Q: What does r2SCAN+rVV10 give for lithium aluminum sulfide (LiAlS$_{2}$) [Pna2$_{1}$]?
A: The net magnetic moment μ is 0.00 μB/atom.